## amorphous SiO2 with 4.1 OH per nm², reaction O-H* + SiHCl3 → O-SiCl3* + H2, 1.45 nm² cell
r2SCAN+rVV10 results
remark: one patch of a glass that a learned potential made; the slab has a lower form
Bader net atomic charge of the reacting Si at the saddle point: 3.04 e